Relaxed structures from a DFT study of the reaction CCTBA → CO* + C11H10Co2O5* (dissociative adsorption) on bare monoclinic HfO2(-111)

They can include metastable forms and reference structures, such as a clean host or a free molecule. Learned potentials proposed many of the starting structures, and made any amorphous part.

A slab (36 Hf and 72 O atoms), relaxed in r2SCAN+rVV10 with the first 36 atoms held:
108
Lattice="11.8704 0 0 -4.9449 11.0328 0 0 0 30" pbc="T T F"
O 7.925 3.174 6
O 2.319 6.852 6
O -3.286 10.529 6
O 10.59 0.415 6.448
O 4.985 4.093 6.448
O -0.62 7.771 6.448
O 4.385 0.5 6.553
O -1.22 4.177 6.553
O 5.045 7.855 6.553
O 8.164 0.628 6.949
Hf 9.442 2.306 6.904
O 2.559 4.306 6.949
Hf 3.837 5.984 6.904
O -3.046 7.983 6.949
Hf -1.768 9.662 6.904
O 1.771 1.988 7.136
O 8.036 5.665 7.136
O 2.431 9.343 7.136
Hf 3.791 2.556 7.16
Hf -1.815 6.234 7.16
Hf 4.451 9.911 7.16
Hf 6.25 0.095 7.445
Hf 0.579 0.316 7.425
Hf 0.645 3.773 7.445
Hf 6.844 3.994 7.425
Hf 6.91 7.45 7.445
Hf 1.239 7.671 7.425
O 5.826 2.099 7.943
O 0.221 5.776 7.943
O 6.486 9.454 7.943
O -0.571 2.208 8.154
O 5.695 5.886 8.154
O 0.089 9.564 8.154
O 8.513 3.061 8.492
O 2.908 6.738 8.492
O -2.697 10.416 8.492
O 3.736 2.892 9.131
O -1.869 6.569 9.131
O 4.397 10.247 9.131
O 6.636 0.182 9.497
O 1.031 3.859 9.497
O 7.296 7.537 9.497
O 0.225 0.262 9.733
O 6.49 3.94 9.733
O 0.885 7.617 9.733
Hf 5.486 2.023 10.032
Hf -0.119 5.701 10.033
Hf 6.146 9.378 10.032
O 4.215 0.43 10.199
O -1.39 4.107 10.2
O 4.875 7.785 10.199
Hf -0.287 2.239 10.274
Hf 5.978 5.916 10.274
Hf 0.373 9.594 10.274
Hf 8.539 3.538 10.5
Hf 2.934 7.216 10.5
Hf -2.671 10.893 10.5
O 9.642 1.67 10.576
O 4.037 5.347 10.576
O -1.568 9.025 10.576
Hf 8.371 0.076 10.742
Hf 2.766 3.754 10.742
Hf -2.839 7.431 10.742
O 1.762 1.838 11.041
O 8.027 5.515 11.041
O 2.422 9.193 11.041
O 7.221 1.918 11.278
O 1.616 5.596 11.278
O -3.99 9.273 11.278
O 4.516 2.885 11.644
O -1.089 6.563 11.644
O 5.176 10.24 11.644
O -0.263 2.714 12.284
O 6.002 6.391 12.284
O 0.397 10.069 12.283
O 8.822 3.569 12.621
O 3.216 7.246 12.62
O -2.388 10.924 12.621
O 8.031 0.001 12.831
O 2.426 3.679 12.831
O -3.179 7.356 12.832
Hf 7.608 2.005 13.33
Hf 2.003 5.682 13.33
Hf -3.602 9.36 13.33
Hf 1.408 1.783 13.35
Hf 7.673 5.461 13.35
Hf 2.068 9.139 13.35
O 0.217 0.111 13.641
Hf 4.462 3.22 13.615
O 6.482 3.789 13.641
Hf -1.143 6.898 13.615
O 0.877 7.466 13.642
Hf 5.122 10.575 13.615
O 5.693 1.472 13.827
O 0.088 5.149 13.827
O 6.353 8.827 13.828
Hf -1.19 3.471 13.871
Hf 5.075 7.149 13.872
Hf -0.53 10.826 13.871
O 9.472 1.6 14.224
O 3.867 5.278 14.224
O -1.739 8.955 14.224
O 3.268 1.683 14.327
O -2.338 5.361 14.327
O 3.928 9.038 14.326
O 0.328 2.603 14.775
O 6.593 6.281 14.775
O 0.987 9.958 14.775

A slab (12 C, 2 Co, 10 H, 36 Hf and 78 O atoms), relaxed in r2SCAN+rVV10 with the first 36 atoms held:
138
Lattice="11.8704 0 0 -4.9449 11.0328 0 0 0 30" pbc="T T F"
O 7.925 3.174 6
O 2.319 6.852 6
O -3.286 10.529 6
O 10.59 0.415 6.448
O 4.985 4.093 6.448
O -0.62 7.771 6.448
O 4.385 0.5 6.553
O -1.22 4.177 6.553
O 5.045 7.855 6.553
O 8.164 0.628 6.949
Hf 9.442 2.306 6.904
O 2.559 4.306 6.949
Hf 3.837 5.984 6.904
O -3.046 7.983 6.949
Hf -1.768 9.662 6.904
O 1.771 1.988 7.136
O 8.036 5.665 7.136
O 2.431 9.343 7.136
Hf 3.791 2.556 7.16
Hf -1.815 6.234 7.16
Hf 4.451 9.911 7.16
Hf 6.25 0.095 7.445
Hf 0.579 0.316 7.425
Hf 0.645 3.773 7.445
Hf 6.844 3.994 7.425
Hf 6.91 7.45 7.445
Hf 1.239 7.671 7.425
O 5.826 2.099 7.943
O 0.221 5.776 7.943
O 6.486 9.454 7.943
O -0.571 2.208 8.154
O 5.695 5.886 8.154
O 0.089 9.564 8.154
O 8.513 3.061 8.492
O 2.908 6.738 8.492
O -2.697 10.416 8.492
O 3.736 2.888 9.129
O -1.869 6.568 9.13
O 4.394 10.25 9.134
O 6.64 0.181 9.5
O 1.029 3.86 9.495
O 7.294 7.535 9.497
O 0.225 0.262 9.733
O 6.491 3.937 9.732
O 0.887 7.616 9.734
Hf 5.491 2.021 10.035
Hf -0.121 5.698 10.034
Hf 6.139 9.383 10.037
O 4.218 0.43 10.207
O -1.394 4.107 10.199
O 4.876 7.784 10.208
Hf -0.286 2.239 10.272
Hf 5.979 5.914 10.271
Hf 0.373 9.591 10.268
Hf 8.535 3.534 10.503
Hf 2.933 7.211 10.498
Hf -2.671 10.891 10.496
O 9.646 1.672 10.582
O 4.033 5.351 10.565
O -1.57 9.021 10.566
Hf 2.764 3.757 10.739
Hf -2.841 7.427 10.74
Hf 8.376 0.08 10.759
O 1.766 1.836 11.04
O 8.025 5.513 11.04
O 2.426 9.193 11.049
O 7.224 1.918 11.292
O 1.611 5.593 11.284
O -3.988 9.271 11.275
O 4.517 2.91 11.629
O -1.093 6.558 11.646
O 5.175 10.241 11.652
O -0.242 2.744 12.272
O 5.999 6.366 12.288
O 0.388 10.032 12.275
O 8.797 3.576 12.629
O 3.21 7.24 12.616
O -2.378 10.921 12.615
O 2.429 3.679 12.832
O -3.186 7.349 12.831
O 8.03 -0.001 12.857
Hf 1.411 1.786 13.346
Hf 2.001 5.683 13.341
Hf 2.071 9.127 13.326
Hf -3.606 9.353 13.323
Hf 7.609 2.003 13.365
Hf 7.67 5.452 13.359
O 0.228 0.11 13.604
Hf 4.458 3.212 13.601
Hf -1.145 6.899 13.616
O 0.869 7.474 13.629
Hf 5.135 10.581 13.642
O 5.65 1.45 13.704
O 6.481 3.772 13.705
O 6.357 8.819 13.834
Hf -0.542 10.824 13.838
Hf -1.186 3.471 13.857
O 0.092 5.158 13.851
Hf 5.07 7.138 13.864
O 9.534 1.613 14.153
O 3.873 5.276 14.22
O -1.746 8.95 14.226
O 3.262 1.683 14.343
O -2.34 5.358 14.331
O 3.916 9.013 14.315
O 0.329 2.601 14.772
O 6.588 6.282 14.785
O 0.991 9.975 14.769
O 7.377 1.446 15.93
O 5.412 10.676 16.161
O 2.397 7.153 16.443
C 7.114 0.71 16.772
C 4.732 10.105 16.897
C 2.908 7.959 17.075
O -0.394 8.881 17.28
C 0.459 9.586 17.555
Co 3.717 9.22 18.033
Co 1.762 10.683 18.135
C 4.944 8.256 18.834
C 5.769 0.804 19.054
O 5.759 7.624 19.326
C 3.293 10.613 19.326
H 0.696 7.476 19.383
C 2.508 9.552 19.558
O 5.176 1.576 19.654
H 2.287 6.78 19.719
H 8.836 0.329 19.82
C 1.464 7.354 20.148
H -0.041 9.584 20.617
C 1.953 8.706 20.666
H 1.036 6.773 20.968
H 3.903 7.949 21.293
C 0.784 9.459 21.319
C 3.057 8.493 21.713
H 1.096 10.445 21.667
H 3.416 9.447 22.101
H 0.42 8.891 22.178
H 2.663 7.908 22.547

A slab (12 C, 2 Co, 10 H, 36 Hf and 78 O atoms), relaxed in r2SCAN+rVV10 with the first 36 atoms held:
138
Lattice="11.8704 0 0 -4.9449 11.0328 0 0 0 30" pbc="T T F"
O 7.925 3.174 6
O 2.319 6.852 6
O -3.286 10.529 6
O 10.59 0.415 6.448
O 4.985 4.093 6.448
O -0.62 7.771 6.448
O 4.385 0.5 6.553
O -1.22 4.177 6.553
O 5.045 7.855 6.553
O 8.164 0.628 6.949
Hf 9.442 2.306 6.904
O 2.559 4.306 6.949
Hf 3.837 5.984 6.904
O -3.046 7.983 6.949
Hf -1.768 9.662 6.904
O 1.771 1.988 7.136
O 8.036 5.665 7.136
O 2.431 9.343 7.136
Hf 3.791 2.556 7.16
Hf -1.815 6.234 7.16
Hf 4.451 9.911 7.16
Hf 6.25 0.095 7.445
Hf 0.579 0.316 7.425
Hf 0.645 3.773 7.445
Hf 6.844 3.994 7.425
Hf 6.91 7.45 7.445
Hf 1.239 7.671 7.425
O 5.826 2.099 7.943
O 0.221 5.776 7.943
O 6.486 9.454 7.943
O -0.571 2.208 8.154
O 5.695 5.886 8.154
O 0.089 9.564 8.154
O 8.513 3.061 8.492
O 2.908 6.738 8.492
O -2.697 10.416 8.492
O 3.735 2.888 9.129
O -1.869 6.567 9.131
O 4.394 10.25 9.134
O 6.64 0.18 9.5
O 1.029 3.86 9.495
O 7.294 7.535 9.497
O 0.225 0.262 9.733
O 6.491 3.937 9.732
O 0.888 7.616 9.733
Hf 5.491 2.021 10.035
Hf -0.121 5.698 10.034
Hf 6.139 9.382 10.038
O 4.218 0.43 10.208
O -1.394 4.107 10.2
O 4.875 7.784 10.208
Hf -0.286 2.239 10.272
Hf 5.979 5.914 10.271
Hf 0.374 9.59 10.268
Hf 8.535 3.533 10.503
Hf 2.933 7.211 10.498
Hf -2.671 10.891 10.496
O 9.646 1.672 10.582
O 4.033 5.351 10.564
O -1.571 9.021 10.565
Hf 2.764 3.757 10.738
Hf -2.841 7.428 10.741
Hf 8.377 0.079 10.76
O 1.765 1.836 11.04
O 8.025 5.513 11.041
O 2.426 9.193 11.05
O 7.224 1.917 11.292
O 1.612 5.593 11.284
O -3.989 9.27 11.276
O 4.517 2.911 11.628
O -1.091 6.56 11.647
O 5.175 10.24 11.654
O -0.243 2.741 12.273
O 5.999 6.366 12.287
O 0.386 10.027 12.275
O 8.797 3.576 12.629
O 3.21 7.24 12.617
O -2.379 10.92 12.615
O 2.429 3.678 12.831
O -3.185 7.348 12.831
O 3.084 11.031 12.857
Hf 1.41 1.785 13.346
Hf 2.002 5.681 13.34
Hf 2.072 9.126 13.327
Hf -3.607 9.353 13.324
Hf 7.608 2.003 13.365
Hf 7.671 5.45 13.357
O 0.227 0.11 13.606
Hf 4.457 3.211 13.6
Hf -1.144 6.898 13.617
O 0.872 7.471 13.64
Hf 5.134 10.58 13.644
O 5.649 1.448 13.701
O 6.481 3.771 13.704
O 0.092 5.157 13.847
O 6.357 8.819 13.836
Hf -0.542 10.823 13.836
Hf -1.187 3.47 13.857
Hf 5.07 7.137 13.864
O 9.532 1.613 14.154
O 3.873 5.274 14.218
O -1.747 8.95 14.227
O 3.261 1.683 14.343
O -2.339 5.358 14.331
O 3.916 9.013 14.318
O 0.328 2.6 14.772
O 6.588 6.28 14.783
O 0.991 9.975 14.767
O 7.366 1.432 15.933
O 5.406 10.691 16.163
O 2.501 7.133 16.486
C 7.086 0.691 16.765
C 4.734 10.139 16.919
C 2.98 7.958 17.118
O -0.337 8.761 17.243
C 0.477 9.509 17.522
Co 3.73 9.259 18.069
Co 1.727 10.658 18.122
C 4.973 8.363 18.924
C 5.672 0.749 19.011
C 3.234 10.648 19.343
H 0.781 7.398 19.355
O 5.797 7.785 19.464
O 5.036 1.5 19.593
C 2.478 9.563 19.567
H 8.743 0.385 19.843
H 2.391 6.786 19.753
C 1.526 7.322 20.148
H -0.102 9.483 20.539
C 1.929 8.702 20.667
H 1.099 6.729 20.959
C 0.702 9.399 21.272
H 3.894 8.056 21.367
H 0.952 10.4 21.629
C 3.005 8.554 21.753
H 0.334 8.815 22.119
H 3.297 9.529 22.147
H 2.615 7.952 22.577

A slab (12 C, 2 Co, 10 H, 36 Hf and 78 O atoms), relaxed in r2SCAN+rVV10 with the first 36 atoms held:
138
Lattice="11.8704 0 0 -4.9449 11.0328 0 0 0 30" pbc="T T F"
O 7.925 3.174 6
O 2.319 6.852 6
O -3.286 10.529 6
O 10.59 0.415 6.448
O 4.985 4.093 6.448
O -0.62 7.771 6.448
O 4.385 0.5 6.553
O -1.22 4.177 6.553
O 5.045 7.855 6.553
O 8.164 0.628 6.949
Hf 9.442 2.306 6.904
O 2.559 4.306 6.949
Hf 3.837 5.984 6.904
O -3.046 7.983 6.949
Hf -1.768 9.662 6.904
O 1.771 1.988 7.136
O 8.036 5.665 7.136
O 2.431 9.343 7.136
Hf 3.791 2.556 7.16
Hf -1.815 6.234 7.16
Hf 4.451 9.911 7.16
Hf 6.25 0.095 7.445
Hf 0.579 0.316 7.425
Hf 0.645 3.773 7.445
Hf 6.844 3.994 7.425
Hf 6.91 7.45 7.445
Hf 1.239 7.671 7.425
O 5.826 2.099 7.943
O 0.221 5.776 7.943
O 6.486 9.454 7.943
O -0.571 2.208 8.154
O 5.695 5.886 8.154
O 0.089 9.564 8.154
O 8.513 3.061 8.492
O 2.908 6.738 8.492
O -2.697 10.416 8.492
O 3.739 2.896 9.13
O -1.869 6.579 9.133
O 4.398 10.251 9.127
O 6.635 0.182 9.494
O 1.032 3.86 9.496
O 7.302 7.537 9.499
O 0.225 0.261 9.736
O 6.493 3.942 9.733
O 0.885 7.618 9.733
Hf 5.485 2.023 10.032
Hf -0.125 5.705 10.036
Hf 6.151 9.376 10.033
O 4.21 0.432 10.191
O -1.394 4.108 10.183
O 4.877 7.783 10.189
Hf -0.287 2.241 10.272
Hf 5.981 5.919 10.273
Hf 0.373 9.595 10.27
Hf 8.54 3.542 10.498
Hf 2.936 7.217 10.497
Hf -2.674 10.891 10.502
O 9.645 1.671 10.586
O 4.042 5.347 10.577
O -1.563 9.029 10.588
Hf 8.369 0.077 10.734
Hf 2.768 3.757 10.737
Hf -2.834 7.435 10.758
O 1.764 1.839 11.038
O 8.028 5.519 11.05
O 2.422 9.192 11.039
O 7.22 1.921 11.276
O 1.621 5.597 11.272
O -3.988 9.273 11.288
O 4.518 2.881 11.647
O 5.152 10.221 11.631
O -1.097 6.552 11.652
O -0.248 2.757 12.27
O 6.007 6.398 12.283
O 0.424 10.114 12.269
O 8.825 3.574 12.616
O 3.239 7.248 12.615
O -2.386 10.936 12.629
O 8.033 0.009 12.829
O 2.434 3.683 12.828
O -3.18 7.368 12.854
Hf 1.41 1.791 13.329
Hf 7.612 2.013 13.326
Hf 7.681 5.467 13.343
Hf 2.009 5.685 13.32
Hf 2.074 9.142 13.339
Hf -3.607 9.379 13.353
O 0.182 0.14 13.515
Hf 4.465 3.227 13.616
O 6.485 3.8 13.642
Hf -1.128 6.901 13.64
O 0.888 7.473 13.567
Hf 5.114 10.585 13.594
O 0.105 5.149 13.835
O 6.34 8.841 13.819
Hf -0.521 10.839 13.849
O 5.704 1.483 13.851
Hf -1.183 3.479 13.864
Hf 5.076 7.159 13.864
O 9.47 1.609 14.223
O 3.871 5.282 14.231
O -1.696 8.962 14.175
O 3.269 1.688 14.329
O -2.341 5.35 14.329
O 3.92 9.041 14.332
O 0.322 2.583 14.769
O 6.603 6.297 14.78
O 0.975 9.94 14.775
O -3.742 9.941 15.916
O -0.563 7.066 16.105
H 8.606 6.138 16.724
C -3.012 9.57 16.73
C -1.034 7.846 16.809
H 6.854 7.851 17.058
H 7.614 4.946 17.538
C 8.378 5.708 17.699
H 5.827 6.724 17.923
Co -1.85 8.99 17.865
O 4.787 0.353 18.029
C 6.625 7.459 18.049
C -0.802 10.447 17.98
H 9.272 5.221 18.094
C 7.852 6.768 18.665
H 6.262 8.266 18.688
O 0.111 5.49 18.997
C -2.985 7.812 18.971
C -0.435 6.421 19.366
C -2.813 9.003 19.56
H 6.632 5.402 19.806
C 7.446 6.105 19.991
Co -1.292 7.871 19.965
H -3.339 9.776 20.098
H 8.281 5.552 20.423
C -0.023 9.014 20.49
H 7.104 6.845 20.718
O 0.77 9.764 20.824
C -1.801 7.316 21.542
O -2.126 6.977 22.584

A slab (12 C, 2 Co, 10 H, 36 Hf and 78 O atoms), relaxed in r2SCAN+rVV10 with the first 36 atoms held:
138
Lattice="11.8704 0 0 -4.9449 11.0328 0 0 0 30" pbc="T T F"
O 7.924 3.174 6
O 2.319 6.852 6
O -3.286 10.529 6
O 10.59 0.416 6.448
O 4.985 4.093 6.448
O -0.62 7.771 6.448
O 4.385 0.5 6.553
O -1.22 4.177 6.553
O 5.045 7.855 6.553
O 8.164 0.628 6.949
Hf 9.442 2.306 6.904
O 2.559 4.306 6.949
Hf 3.837 5.984 6.904
O -3.046 7.983 6.949
Hf -1.768 9.662 6.904
O 1.771 1.988 7.136
O 8.036 5.665 7.136
O 2.431 9.343 7.136
Hf 3.79 2.556 7.16
Hf -1.815 6.234 7.16
Hf 4.451 9.911 7.16
Hf 6.25 0.095 7.445
Hf 0.579 0.316 7.425
Hf 0.645 3.773 7.445
Hf 6.844 3.994 7.425
Hf 6.91 7.45 7.445
Hf 1.239 7.671 7.425
O 5.826 2.098 7.943
O 0.221 5.776 7.943
O 6.486 9.454 7.943
O -0.571 2.208 8.154
O 5.695 5.886 8.154
O 0.09 9.564 8.154
O 8.513 3.06 8.492
O 2.908 6.738 8.492
O -2.697 10.416 8.492
O 3.732 2.885 9.127
O -1.87 6.559 9.132
O 4.394 10.248 9.131
O 6.636 0.178 9.498
O 1.027 3.861 9.496
O 7.296 7.53 9.497
O 0.226 0.263 9.735
O 6.492 3.94 9.729
O 0.887 7.615 9.731
Hf 5.491 2.023 10.034
Hf -0.119 5.698 10.034
Hf 6.144 9.38 10.03
O 4.223 0.428 10.225
O -1.392 4.106 10.212
O 4.878 7.784 10.206
Hf -0.287 2.241 10.284
Hf 5.978 5.914 10.274
Hf 0.374 9.587 10.274
Hf 8.537 3.529 10.507
Hf 2.934 7.218 10.499
Hf -2.67 10.891 10.495
O 9.647 1.668 10.582
O 4.031 5.356 10.563
O -1.575 9.02 10.554
Hf 8.369 0.078 10.749
Hf 2.764 3.762 10.734
Hf -2.838 7.426 10.739
O 1.764 1.837 11.042
O 2.425 9.194 11.045
O 8.026 5.506 11.05
O 7.228 1.921 11.278
O 1.613 5.598 11.284
O -3.986 9.27 11.269
O 4.514 2.925 11.613
O -1.078 6.571 11.648
O 5.17 10.233 11.638
O -0.254 2.728 12.295
O 5.993 6.362 12.293
O 0.371 9.97 12.294
O 8.803 3.563 12.648
O 3.208 7.251 12.623
O -2.375 10.917 12.614
O 2.433 3.677 12.829
O -3.184 7.347 12.824
O 3.073 11.022 12.842
Hf 1.415 1.777 13.337
Hf 2.002 5.681 13.338
Hf -3.6 9.347 13.315
Hf 7.606 1.996 13.36
Hf 7.671 5.445 13.354
Hf 2.068 9.129 13.356
O 0.23 0.102 13.598
O 5.631 1.439 13.613
Hf 4.456 3.205 13.586
Hf -1.142 6.893 13.619
Hf 5.134 10.567 13.608
O 6.47 3.77 13.686
O 0.885 7.461 13.703
O 0.091 5.141 13.845
O 6.363 8.81 13.824
Hf -0.54 10.821 13.846
Hf -1.182 3.456 13.906
Hf 5.071 7.135 13.875
O 9.548 1.562 14.137
O 3.858 5.288 14.234
O -1.753 8.943 14.24
O 3.267 1.679 14.346
O -2.34 5.37 14.322
O 3.925 9.028 14.344
O 0.356 2.581 14.786
O 6.592 6.276 14.788
O 1.003 10.011 14.787
O 7.307 1.74 15.741
H 10.091 0.058 16.039
H 6.676 10.145 16.042
O 9.927 3.3 16.533
C 6.053 10.84 16.606
H -0.322 0.742 16.728
C 7.408 1.099 16.697
H 4.366 8.775 16.885
H 5.967 8.16 17.307
C 9.677 2.717 17.488
O 1.73 8.644 17.544
C 5.134 8.773 17.66
C 2.103 9.69 17.797
C 5.634 10.203 17.926
Co 7.565 0.29 18.233
H -4.241 9.551 18.424
H 4.729 8.317 18.565
C 4.544 11 18.574
C 6.837 10.15 18.878
Co 9.253 1.873 18.999
H 0.31 0.114 19.069
C 6.136 0.765 19.202
C 8.804 0.101 19.715
O 5.235 1.044 19.843
H 6.563 9.693 19.83
C 8.117 2.958 19.852
C 10.689 2.189 19.951
O 7.376 3.63 20.399
O -0.258 2.408 20.588
H 3.777 10.75 20.719

A slab (12 C, 2 Co, 10 H, 36 Hf and 78 O atoms), relaxed in r2SCAN+rVV10 with the first 36 atoms held:
138
Lattice="11.8704 0 0 -4.9449 11.0328 0 0 0 30" pbc="T T F"
O 7.925 3.174 6
O 2.319 6.852 6
O -3.286 10.529 6
O 10.59 0.415 6.448
O 4.985 4.093 6.448
O -0.62 7.771 6.448
O 4.385 0.5 6.553
O -1.22 4.177 6.553
O 5.045 7.855 6.553
O 8.164 0.628 6.949
Hf 9.442 2.306 6.904
O 2.559 4.306 6.949
Hf 3.837 5.984 6.904
O -3.046 7.983 6.949
Hf -1.768 9.662 6.904
O 1.771 1.988 7.136
O 8.036 5.665 7.136
O 2.431 9.343 7.136
Hf 3.791 2.556 7.16
Hf -1.815 6.234 7.16
Hf 4.451 9.911 7.16
Hf 6.25 0.095 7.445
Hf 0.579 0.316 7.425
Hf 0.645 3.773 7.445
Hf 6.844 3.994 7.425
Hf 6.91 7.45 7.445
Hf 1.239 7.671 7.425
O 5.826 2.099 7.943
O 0.221 5.776 7.943
O 6.486 9.454 7.943
O -0.571 2.208 8.154
O 5.695 5.886 8.154
O 0.089 9.564 8.154
O 8.513 3.061 8.492
O 2.908 6.738 8.492
O -2.697 10.416 8.492
O 3.736 2.884 9.127
O -1.867 6.569 9.131
O 4.391 10.252 9.133
O 6.641 0.176 9.502
O 1.028 3.862 9.493
O 7.296 7.533 9.499
O 0.226 0.262 9.732
O 6.489 3.936 9.731
O 0.89 7.624 9.734
Hf 5.498 2.021 10.036
Hf -0.124 5.7 10.036
Hf 6.136 9.385 10.036
O 4.224 0.428 10.223
O -1.398 4.109 10.195
O 4.876 7.783 10.197
Hf -0.285 2.239 10.266
Hf 5.98 5.916 10.271
Hf 0.374 9.596 10.289
Hf 8.533 3.528 10.503
Hf 2.934 7.216 10.49
Hf -2.667 10.893 10.492
O 9.65 1.67 10.584
O 4.031 5.357 10.565
O -1.569 9.024 10.572
Hf 2.766 3.762 10.727
Hf -2.834 7.422 10.743
Hf 8.381 0.08 10.765
O 1.77 1.837 11.032
O 8.021 5.506 11.039
O 2.426 9.195 11.063
O 7.223 1.911 11.293
O 1.616 5.605 11.275
O -3.981 9.273 11.267
O 4.517 2.918 11.618
O 5.166 10.225 11.647
O -1.086 6.559 11.651
O -0.228 2.766 12.255
O 5.987 6.369 12.288
O 0.398 10.007 12.319
O 8.792 3.561 12.628
O 3.206 7.267 12.618
O -2.361 10.937 12.621
O 2.433 3.69 12.818
O -3.206 7.329 12.824
O 3.083 11.028 12.872
Hf 1.411 1.795 13.323
Hf 7.665 5.444 13.347
Hf 2 5.688 13.327
Hf 2.089 9.109 13.318
Hf -3.609 9.346 13.297
Hf 7.608 2 13.383
O 0.233 0.113 13.532
Hf 4.454 3.226 13.586
Hf -1.152 6.88 13.638
O 5.633 1.441 13.672
O 6.468 3.771 13.683
O 0.889 7.476 13.679
Hf 5.134 10.578 13.655
Hf -1.184 3.476 13.839
O 0.102 5.146 13.828
O 6.368 8.82 13.847
Hf 5.077 7.141 13.879
Hf -0.576 10.866 13.858
O 9.567 1.609 14.123
O -1.738 8.92 14.126
O 3.858 5.296 14.226
O 3.257 1.713 14.325
O -2.346 5.332 14.31
O 3.918 9.013 14.342
O 0.319 2.581 14.759
O 6.591 6.274 14.783
O 1.019 9.993 14.832
O 7.426 1.71 15.761
C 10.814 0.088 15.995
O -0.698 7.14 16.179
C -0.364 8.23 16.373
C -1.599 10.489 16.424
H 2.345 7.641 16.527
Co 0.058 9.876 16.604
O -2.717 10.711 16.595
C 6.85 1.255 16.661
H 3.711 9.757 16.653
O 11.21 0.527 16.949
C 2.444 7.521 17.61
C 3.84 9.579 17.723
H 3.327 6.909 17.811
H 4.722 8.948 17.862
Co 5.933 0.634 17.989
H 1.569 6.987 17.983
C 1.377 9.72 18.017
C 4.495 1.684 18.107
O 3.578 2.36 18.183
H 4.016 10.532 18.225
C 2.601 8.891 18.286
C 0.157 9.979 18.512
H -0.52 9.714 19.309
C 6.842 1.137 19.409
C 2.745 8.701 19.802
H 3.64 8.113 20.018
H 1.881 8.178 20.214
O 7.443 1.492 20.316
H 2.842 9.662 20.311

A slab (12 C, 2 Co, 10 H, 36 Hf and 78 O atoms), relaxed in r2SCAN+rVV10 with the first 36 atoms held:
138
Lattice="11.8704 0 0 -4.9449 11.0328 0 0 0 30" pbc="T T F"
O 7.925 3.174 6
O 2.319 6.852 6
O -3.286 10.529 6
O 10.59 0.415 6.448
O 4.985 4.093 6.448
O -0.62 7.771 6.448
O 4.385 0.5 6.553
O -1.22 4.177 6.553
O 5.045 7.855 6.553
O 8.164 0.628 6.949
Hf 9.442 2.306 6.904
O 2.559 4.306 6.949
Hf 3.837 5.984 6.904
O -3.046 7.983 6.949
Hf -1.768 9.662 6.904
O 1.771 1.988 7.136
O 8.036 5.665 7.136
O 2.431 9.343 7.136
Hf 3.791 2.556 7.16
Hf -1.815 6.234 7.16
Hf 4.451 9.911 7.16
Hf 6.25 0.095 7.445
Hf 0.579 0.316 7.425
Hf 0.645 3.773 7.445
Hf 6.844 3.994 7.425
Hf 6.91 7.45 7.445
Hf 1.239 7.671 7.425
O 5.826 2.099 7.943
O 0.221 5.776 7.943
O 6.486 9.454 7.943
O -0.571 2.208 8.154
O 5.695 5.886 8.154
O 0.089 9.564 8.154
O 8.513 3.061 8.492
O 2.908 6.738 8.492
O -2.697 10.416 8.492
O 3.735 2.884 9.127
O -1.867 6.57 9.131
O 4.391 10.251 9.132
O 6.641 0.176 9.502
O 1.028 3.861 9.493
O 7.296 7.533 9.499
O 0.226 0.262 9.731
O 6.489 3.937 9.73
O 0.89 7.624 9.735
Hf 5.498 2.021 10.035
Hf -0.124 5.7 10.035
Hf 6.137 9.384 10.035
O 4.224 0.428 10.224
O -1.397 4.109 10.195
O 4.875 7.783 10.197
Hf -0.285 2.239 10.267
Hf 5.98 5.916 10.27
Hf 0.374 9.596 10.291
Hf 8.533 3.529 10.502
Hf 2.934 7.217 10.491
Hf -2.668 10.892 10.493
O 9.65 1.671 10.585
O 4.031 5.356 10.566
O -1.569 9.024 10.574
Hf 2.765 3.761 10.728
Hf -2.835 7.422 10.743
Hf 8.38 0.08 10.764
O 1.769 1.835 11.033
O 8.022 5.506 11.037
O 2.425 9.196 11.066
O 7.224 1.914 11.29
O 1.615 5.604 11.273
O -3.982 9.274 11.269
O 4.516 2.916 11.618
O 5.167 10.227 11.642
O -1.086 6.559 11.651
O -0.227 2.765 12.258
O 5.99 6.372 12.286
O 0.399 10.012 12.322
O 8.797 3.565 12.628
O 3.205 7.263 12.616
O -2.363 10.936 12.625
O 2.432 3.69 12.818
O -3.207 7.328 12.823
O 8.024 -0.001 12.869
Hf 1.408 1.793 13.329
Hf 7.668 5.446 13.347
Hf 2.002 5.687 13.325
Hf 2.084 9.112 13.324
Hf -3.607 9.344 13.302
Hf 7.612 2.002 13.377
O 0.233 0.111 13.546
Hf 4.455 3.229 13.585
Hf -1.149 6.881 13.637
Hf 5.138 10.579 13.646
O 5.638 1.444 13.683
O 6.468 3.774 13.671
O 0.89 7.475 13.677
Hf -1.182 3.476 13.841
O 0.104 5.146 13.83
O 6.371 8.818 13.849
Hf 5.078 7.141 13.874
Hf -0.577 10.872 13.86
O 9.573 1.606 14.115
O -1.734 8.91 14.124
O 3.86 5.295 14.224
O 3.257 1.716 14.323
O -2.344 5.336 14.316
O 3.923 9.015 14.314
O 0.317 2.579 14.766
O 6.589 6.27 14.782
O 1.001 9.99 14.851
O 7.468 1.759 15.753
C 10.643 0.012 16.059
O -0.61 7.166 16.209
C -0.338 8.269 16.427
C -1.677 10.479 16.368
O -2.809 10.657 16.507
C 6.831 1.342 16.63
H 2.619 8.069 16.583
Co -0.004 9.942 16.626
H 3.508 9.568 16.747
O 10.893 0.397 17.084
C 3.206 8.669 17.283
H 4.1 8.104 17.564
O 3.451 2.539 17.717
C 4.366 1.86 17.788
Co 5.801 0.807 17.909
C 1.224 9.897 18.128
H 1.165 7.206 18.459
C 2.379 9.018 18.516
C -0.017 10.215 18.526
H 3.708 10.642 19.098
C 1.821 7.737 19.151
H -0.749 10.017 19.292
C 6.545 1.467 19.366
H 2.642 7.066 19.411
C 3.264 9.747 19.536
H 4.07 9.083 19.855
H 1.258 7.962 20.058
O 7.025 1.933 20.293
H 2.693 10.041 20.419
